First-principles data

atomic hydrogen adsorbed on rhodium (111) with NH preadsorbed at 7.9 per nm² (slab cell with a surface area of 1.01 nm²) was studied in rev-vdW-DF2, where its smallest bond length between H of the adsorbate and Rh of the surface equals 1.82 Å.
Within rev-vdW-DF2, Al(C<sub>2</sub>H<sub>5</sub>)<sub>2</sub>(acetylacetonate) adsorbed on Al/Rh-terminated RhAl(110) (acac: acetylacetonate) is found to have a smallest bond length between H of the adsorbate and Rh of the surface of 1.96 Å, a smallest bond length between C of the adsorbate and Rh of the surface of 2.18 Å, a smallest bond length between O of the adsorbate and Al of the surface of 1.89 Å, a smallest bond length between C of the adsorbate and Al of the surface of 2.54 Å, a longest Al–C bond in the adsorbed species of 1.97 Å and a longest carbon-carbon bond length in the adsorbate of 1.54 Å.